Cu-on-Ru substitutional defect at a CsCl-type RuAl Σ5 (210)[001] symmetric tilt CSL boundary, solute concentration per unit boundary area: 2.51 nm⁻² by DFT-r2SCAN (remark: the solute's site lies off the boundary plane) => minimum Cu–Al separation 2.35 angstrom, minimum Cu–Ru separation 2.54 angstrom, minimum Cu-Cu distance 2.98 angstrom, increase in normal expansion over the pure, solute-free grain boundary -0.06 angstrom